DFT results

Compound; Case; Functional; Bond length r(O–Hf) at the defect centre (80-site cell, one-point Brillouin-zone sampling) [Å]
c-indium(III) oxide; O_{i}–Hf_{In} complex, q = -1, point group C1; RPBE at r²SCAN's lattice; 2.022